Calculated properties

amorphous InGaZnO4, Zn atom (bonded to 4 O; 3.52 Å from the defect) at an O vacancy holding one H (charge +1; as H on metal; the missing O was bonded to 1 In, 1 Ga and 1 Zn; nearest metals Ga at 2.0 Å, Zn at 2.0 Å, In at 2.5 Å, Zn at 3.2 Å and In at 3.4 Å); LAK on r²SCAN geometries (remark: such values missed their lab check; a learned potential made the glass); ⁶⁷Zn C_Q 26.6 MHz
amorphous multicomponent oxide with In, Ga and Zn cations in a mole ratio of 1:1:2, Zn atom (bonded to 4 O; 2.58 Å from the defect) at interstitial H (charge -1; as a hydroxyl; nearest metals Zn at 2.3 Å, Zn at 2.5 Å, Zn at 2.6 Å, In at 2.9 Å and Zn at 2.9 Å); HSE06 on r²SCAN geometries (remark: such values missed their lab check; a learned potential made the glass; it may ionize in a larger cell; metals trap two of the electrons, and in HSE06 such forms are almost never as stable as charge +1; includes a lasting rearrangement of the glass); ⁶⁷Zn C_Q -32.1 MHz